Computed values

compound; theory; remark; adsorption energy referenced to the free atom, for the incorporated or reconstructed state [eV]
single rhodium adatom at an A-type step, with its square microfacet, on Ag(111); r2SCAN+rVV10; "this method missed its lab check on metal adatoms; one such structure, met by chance"; -4.362